{"compound": "one-layer AlGaSe2Te sheet isostructural with α-In2Se3, atomic layers Se-Al-Te-Ga-Se counted from the bottom", "system": "vs. polar structure (tetrahedral metal below), AbCaB phase with octahedral metals and centred middle anion, lattice fixed to that of the polar structure", "method": "r2SCAN meta-GGA", "remark": "not checked against measurements; the gap closes away from the polar form, so it's sensitive to the k-mesh; the polar form is unstable", "relative energy (polar phase set to zero) [meV per 5-atom cell]": 16.03}
{"compound": "W (tungsten)", "space_group": "Pm-3n", "system": "diffusion of interstitial Br", "method": "r²SCAN+rVV10 on rescaled r²SCAN geometries", "remark": "not checked against measurements; the small cell strains the saddle, raising its energy", "activation barrier for 3D migration neglecting zero-point vibrational energy [eV]": 0.77, "Em for 3D diffusion (incl. r2SCAN ZPE) [eV]": 0.76}
{"compound": "GaAs (gallium(III) arsenide)", "system": "vacancy-Se pair (V(As)–Se(As)), total magnetic moment 0 μB for q = 0 and 1 μB for q = -1", "method": "DD-r²SCAN", "remark": "one charge is never the lowest (negative U); the same atoms are lower as another defect; it has rearranged away from the named sites; from an extrapolated curve; such values missed their lab check", "E_rel (q = 0, from the q = -1 geometry) [eV]": 0.39}
{"compound": "prereaction complex for gas-phase formation of InFI2 and HF from InF2I and HI by protonolysis", "system": "multiplicity = 1", "method": "ωB97M-V//ωB97X-D3(BJ)", "remark": "not checked against measurements", "relative enthalpy at 298 K (vs. separated reactants) [kJ mol⁻¹]": -38.7}
{"compound": "amorphous Ga-Zn-O with Ga:Zn = 1:2", "system": "Zn atom (bonded to 4 O; 3.44 Å from the defect) at an O vacancy with one H 2.6 Å away (charge -1; as H on metal; the missing O was bonded to 4 Zn; the metals nearest to the vacant site are Zn at 1.5 Å, Zn at 1.6 Å, Zn at 1.8 Å, Zn at 2.1 Å and Zn at 3.5 Å)", "method": "r2SCAN meta-GGA", "remark": "such values missed their lab check; a learned potential made the glass; metals trap two of the electrons, and in HSE06 such forms are almost never as stable as charge +1", "⁶⁷Zn NMR quadrupolar coupling parameter C_Q [MHz]": -23.8, "EFG asymmetry parameter η": 0.54}
{"compound": "OH-terminated a-InGaZnO4, reconstructed, then dosed with HCl at 3.4 nm⁻²", "system": "recoil ejection of ZnCl from the surface, outward momentum normal to the surface imparted to the entire ZnCl moiety, attached via 2 Zn–O bonds with its Zn lying 1.08 Å beneath the topmost atom, 1.16 nm² simulation cell, 0 K", "method": "r2SCAN meta-GGA", "remark": "not checked against measurements; a learned potential made the glass", "E_removal (neutral ZnCl to infinite separation, unrelaxed) [eV]": 6.15}
{"compound": "SiC (4H polytype, (0001) surface, each top Si singly H-terminated)", "system": "etch step (*C)Si(OH)3 + H2O(g) + H2O(g) → *CH + H2O(g) + Si(OH)4(g) (H2O breaking the last Si-C back bond, with a second H2O as the proton's relay; once the site has reacted with 2 H2O), in-plane cell area of 0.98 nm²", "method": "rev-vdW-DF2//r²SCAN+rVV10", "remark": "not checked against measurements; may include the relief of strain in an etched pit; on the hexagonally stacked one of this polytype's two terraces; other bonds change too", "ΔE (separated reactants → separated products) [eV]": -2.75, "reaction energy before product desorption (relative to isolated reactants) [eV]": -3.64, "combined desorption energy of the two volatile products [eV]": 0.89}
{"compound": "amorphous In-Ga-O with In:Ga = 1:5", "system": "H atom (neighbours Ga at 1.67 Å (which has 3 O), Ga at 1.75 Å (3 O); nearest O at 2.66 and 2.69 Å) at an O vacancy holding one H (charge +1; as H on metal; the missing O was bonded to 3 Ga; nearest metals Ga at 1.9 Å, Ga at 2.2 Å, Ga at 2.5 Å, Ga at 3.4 Å and Ga at 3.4 Å)", "method": "HSE06 on r²SCAN geometries", "remark": "such values missed their lab check, which had only other elements; a learned potential made the glass; includes a lasting rearrangement of the glass", "²H quadrupolar coupling constant (C_Q) [MHz]": 0.086, "EFG asymmetry parameter η": 0.19}
{"compound": "CH3OH* dissociation to CH2OH* + H* on PF3/Rh(111) with 3.0 PF3 species/nm²", "system": "A = 1.01 nm²", "method": "RPBE//rev-vdW-DF2", "remark": "any barrier to entering the layer is left out", "TS energy vs. gas-phase reactant [eV]": 0.85}
{"compound": "the reaction SiICH3* → SiCH3* + I* on Mo/Si-terminated tetragonal MoSi2(110)", "method": "rev-vdW-DF2", "remark": "this method missed its lab check; the saddle has no imaginary mode on a rigid slab", "ETS − EIS, with the adsorbed reactant as initial state [eV]": 0.01}
{"compound": "monoclinic HfO2(001) on amorphous SiO2", "system": "Hf atom (bonded to 5 O at 1.96 to 2.17 Å; 1.9 Å from the defect's centre; 1.7 Å into the monoclinic HfO2 from the interface) at an O vacancy (charge +1; spin moment 1 μB; 0.8 Å into the monoclinic HfO2 from the interface) in a stack", "method": "HSE06 ΔSCF", "remark": "atoms' shifts narrowly missed their lab check; one small model of the interface; the mean of any spin-split line; the frozen core made Hf's shifts 21% too large in test molecules", "shift in the hafnium 4f binding energy from its average in the interior of the monoclinic HfO2 in the structure without the defect [eV]": 0.20}
{"compound": "Ti-O bond-breaking reaction in aqueous etching of Ti silicate by the F⁻ ion (cluster model TiF3-OSi(OH)3)", "system": "plus 3 explicit H2O, etchant conc. 1 M, route beginning with attachment of the incoming group to the metal", "method": "ωB97M-V/SMD//B3LYP-D4", "remark": "this method missed its lab check; the metal has fewer neighbors than in many solids, so may react far more easily than its film; the metal may hold too few waters; ωB97M-V's barriers on metals are below measured ones; forms with a further bridge, which can be much lower, were left out", "electronic part (gas phase) of the Gibbs activation barrier at 25 °C [kJ mol⁻¹]": 84.1, "continuum solvation component of the Gibbs free energy barrier at 25 °C [kJ mol⁻¹]": -33.6, "ZPE correction to the activation free energy at 25 °C [kJ mol⁻¹]": -11.7, "thermal contribution to the activation enthalpy (excluding zero-point energy) at 25 °C [kJ mol⁻¹]": -0.4, "contribution of the entropy of activation to ΔG‡ at 25 °C (−TΔS‡) [kJ mol⁻¹]": -0.1}
{"compound": "HfZrO4", "space_group": "Pc", "system": "Mg on Hf's site, polar orthorhombic phase, Hf and Zr in alternate (001) planes, charge -1, C1 symmetry", "method": "RPBE at r²SCAN's lattice", "average Mg–O bond length over 5 bonds to the defect Mg [Å]": 2.133}
{"compound": "Si0.5Ge0.5(100)-(2×1), with one H on each dimer atom, then modified (added O: 0.8 per nm²)", "system": "recoil ejection of SiO from the surface, kick along the outward normal to the group SiO as a whole with ligands that it shared with its neighbours, which has 3 Si-Ge and 1 O-Si bonds to the surface and whose Si lies 2.83 Å below the highest atom, 1.22 nm² cell at 0 K, one trajectory after a recoil of 10.31 eV", "method": "r²SCAN molecular dynamics", "normal component of the SiO kinetic energy after 87.3 fs [eV]": 1.87, "normal component of the SiO kinetic energy after 105.3 fs [eV]": 1.75, "normal component of the SiO kinetic energy after 123.3 fs [eV]": 1.63, "normal component of the SiO kinetic energy after 142.8 fs [eV]": 1.56, "normal component of the SiO kinetic energy after 162.3 fs [eV]": 1.55}
{"compound": "β-Si3N4 (10-10) with surface densities of 4.5 nm⁻² for NH2 and 4.5 nm⁻² for NH", "system": "Cl atom (bonded to Al; accepting an H bond from N; one of 3 alike) of intact adsorbed AlCl3, surface coverage 0.76 nm⁻²", "method": "r²SCAN on r²SCAN+rVV10 geometries", "Bader charge on Cl in the ground state [e]": -0.82, "Bader atomic charge q(Cl) in the core-hole final state, hole charge counted [e]": -0.01, "core-hole-induced increase in the adsorbate's Bader electron count (overestimates CT)": 0.12, "difference between the highest and lowest initial-state Cl 2p3/2 shifts of like atoms [eV]": 0.22}
{"compound": "alpha-quartz silicon dioxide", "space_group": "P3221", "system": "H-vacancy pair (H(i)–V(Si)), total magnetic moment 0 μB for q = -1 and 1 μB for q = -2", "method": "HISS", "remark": "a lower electronic state was found; one charge is never the lowest (negative U); other motions may carry the capture; one vibration describes it poorly; from an extrapolated curve; such barriers missed their lab check, and real ones can be far lower", "Marcus activation energy for hole capture by the defect in charge state -2 [eV]": 0.02}